* Pd3As2P4(100) [No. 61]: r²SCAN (remark: on (100), with the saddle 0.23 eV below the gas) kinetic barrier to dissociative adsorption of H2S gas with the r2SCAN meta-GGA 0.00 eV
* NiAs-type BiPt(11-20) [No. 194]: r²SCAN (remark: on (11−20), with the saddle 0.03 eV below the gas) kinetic barrier to dissociative adsorption of H2S gas with the r2SCAN meta-GGA 0.00 eV
* NiAs-type SnPt(10-10) [No. 194]: r²SCAN (remark: on (10−10), nearest to Pt and Sn) kinetic barrier to dissociative adsorption of H2S gas with the r2SCAN meta-GGA 0.14 eV, ΔE‡_diss(H2S*, r²SCAN) 0.29 eV, DFT-r2SCAN transition-state energy for bond cleavage in H2S 0.14 eV, E_ads(dissociated H2S, adjacent fragments, r2SCAN) -0.82 eV
* MgPd5Te [P4/mmm], (001) surface: r²SCAN (remark: on (001), with the saddle 0.13 eV below the gas) kinetic barrier to dissociative adsorption of H2S gas with the r2SCAN meta-GGA 0.00 eV
* PbPt3Sb2(010) [No. 63]: r²SCAN (remark: on (010), nearest to Pt) kinetic barrier to dissociative adsorption of H2S gas with the r2SCAN meta-GGA 0.33 eV, ΔE‡_diss(H2S*, r²SCAN) 0.47 eV, DFT-r2SCAN transition-state energy for bond cleavage in H2S 0.33 eV
* NiPtGe3 [P-3m1], (0001) surface: r²SCAN (remark: on (0001), next to Ge) kinetic barrier to dissociative adsorption of H2S gas with the r2SCAN meta-GGA 0.11 eV, ΔE‡_diss(H2S*, r²SCAN) 0.30 eV, DFT-r2SCAN transition-state energy for bond cleavage in H2S 0.11 eV, E_ads(dissociated H2S, adjacent fragments, r2SCAN) -0.92 eV
* MnP-type PdGe [Pnma], (011) surface: r²SCAN (remark: on (011), S next to Pd, H to Ge) kinetic barrier to dissociative adsorption of H2S gas with the r2SCAN meta-GGA 0.10 eV, ΔE‡_diss(H2S*, r²SCAN) 0.38 eV, DFT-r2SCAN transition-state energy for bond cleavage in H2S 0.1 eV
* orthorhombic NiGe [Pnma], (011) surface: r²SCAN (remark: on (011), with the saddle 0.12 eV below the gas) kinetic barrier to dissociative adsorption of H2S gas with the r2SCAN meta-GGA 0.00 eV
* L12 Ni3Ge(111) [No. 221]: the study of a molecule's splitting in DFT (r²SCAN, on a path from the gas that only a learned potential relaxed) (remark: on (111)) kinetic barrier to dissociative adsorption of H2S gas with the r2SCAN meta-GGA 0.00 eV
* Pd7Te(111) [No. 225]: r²SCAN (remark: on the Pd side of (111), with the saddle 0.72 eV below the gas) kinetic barrier to dissociative adsorption of H2S gas with the r2SCAN meta-GGA 0.00 eV
* NiCo3(111) [No. 221]: the study of a molecule's splitting in DFT (r²SCAN, on a path from the gas that only a learned potential relaxed) (remark: on (111)) kinetic barrier to dissociative adsorption of H2S gas with the r2SCAN meta-GGA 0.00 eV
* PbNi(001) [No. 129]: r²SCAN (remark: on (001), next to Pb) kinetic barrier to dissociative adsorption of H2S gas with the r2SCAN meta-GGA 1.19 eV, ΔE‡_diss(H2S*, r²SCAN) 1.28 eV, DFT-r2SCAN transition-state energy for bond cleavage in H2S 1.19 eV, E_ads(dissociated H2S, adjacent fragments, r2SCAN) 0.91 eV
* L12 PbPt3(111): the study of a molecule's splitting in DFT (r²SCAN, on a path from the gas that only a learned potential relaxed) (remark: on (111)) kinetic barrier to dissociative adsorption of H2S gas with the r2SCAN meta-GGA 0.00 eV